DFT results

r²SCAN+rVV10 run on monoclinic U(C2O4)2·2H2O (C2/c, No. 15) finished: bulk layer spacing d = 4.99 angstrom, shortest interatomic distance between layers = 1.83 angstrom
HSE06 run on zinc-blende InP (F-43m), S on P's site next to a vacancy of In (remark: S_P–v_In(+1) can rearrange into a lower defect; S_P–v_In can rearrange into a lower defect; shallow levels aren't counted) finished: most positive stable charge state = 1 e
r²SCAN with HSE06 band edges run on monoclinic Bi2Ba2O5 (P21/c, No. 14) finished: Fermi-level limit for hole doping measured upward from the top of the valence band = 0.85 eV, n-type pinning energy below the conduction band minimum = 0.25 eV
r2SCAN run on tetragonal InCu2Ho2(100) surface (P4/mbm, No. 127), outermost layer Ho, subsurface Cu finished: E_surf = 1.43 J/m^2
r2SCAN run on monoclinic Ga4Au2Ca3(100) surface (C2/m, No. 12), outermost layer Ga, subsurface Ga and, on the other side, outermost layer Ca, subsurface Au finished: surface energy averaged over both terminations = 0.90 J/m^2, azimuthally averaged mean surface stress (tensile > 0) = -0.3 N/m
r²SCAN with HSE06 band edges run on zincblende GeSi (F-43m, No. 216), Ge-site Sb (Sb(Ge)), in the growth regime where the defect forms most readily (remark: further charges may be stable) finished: formation energy E_f of the defect with charge +1 for a Fermi level at the top of the valence band = 0.35 eV, formation energy E_f of the defect with charge 0 for a Fermi level at the top of the valence band = 1.43 eV
r2SCAN run on beta-tantalum oxynitride(001) surface, outermost layer N, subsurface O finished: outward displacement of the outermost N atoms relative to the slab centre = -0.07 angstrom
r²SCAN+rVV10 with HSE06 band edges run on monoclinic SnHgAg2Te3S (Cm, No. 8), H in an interstitial position (H(i)) finished: (+/0) donor level above the valence band = 0.55 eV, (+/0) donor level below the conduction band = 0.01 eV
r2SCAN run on monoclinic hafnium oxide (P21/c, No. 14), complex of Hf-site Si and Hf-site Ta (Si(Hf)–Ta(Hf)) (remark: some electrons of Si_Hf–Ta_Hf(-2) may be the host's own) finished: (-/2-) double acceptor level above the valence band = 4.38 eV
r2SCAN run on SiO2 (C2221), (110) surface, ending in O over Si finished: outward displacement of the outermost O atoms relative to the slab centre = -0.14 angstrom
HSE06 run on T-yttrium tantalate, Ta self-interstitial (Ta(i)) (remark: further charges may be stable) finished: (5+/4+) transition level above the valence band = 2.85 eV, (5+/4+) transition level below the conduction band = 3.21 eV, (4+/3+) transition level above the valence band = 3.07 eV, (4+/3+) transition level below the conduction band = 2.98 eV, (3+/+) transition level above the valence band = 3.88 eV, (3+/+) transition level below the conduction band = 2.17 eV
HSE06 run on orthorhombic zinc selenite (ZnSeO3) (Pnma, No. 62), Zn-site Pm (Pm(Zn)) (remark: 4f levels left out) finished: (+/-) transition level above the valence band = 3.33 eV, (+/-) transition level below the conduction band = 1.85 eV
r²SCAN+rVV10 run on Sc1.938Al0.062Te3 (Fddd), random alloy finished: avg. NN spacing (Sc–Te) = 2.92 angstrom, avg. NN spacing (Al–Te) = 2.83 angstrom
r2SCAN run on rhombohedral Ga5Ba6N(0001) surface (R-3c, No. 167), outermost layer half a layer of N, subsurface Ga finished: E_surf = 0.65 J/m^2
r²SCAN with HSE06 band edges run on orthorhombic CdAg2GeS4 (Pmn21, No. 31), Ge-site Sb (Sb(Ge)) finished: (+/0) donor level above the valence band = 1.15 eV, (+/0) donor level below the conduction band = 0.61 eV, (0/-) acceptor level above the valence band = 1.35 eV, (0/-) acceptor level below the conduction band = 0.41 eV
r2SCAN run on rhombohedral plutonium monosulfide (PuS) (R-3m, No. 166), (01-12) slab, outermost layer PuS, subsurface PuS finished: isotropic part of the surface stress tensor (positive for tension) = 0.3 N/m